Calculated properties

Within r2SCAN+U, Sr<sub>2</sub>MnSbO<sub>6</sub> in I4/m, no. 87 is found to have a magnetic moment per atom of 0.40 μ_B/atom.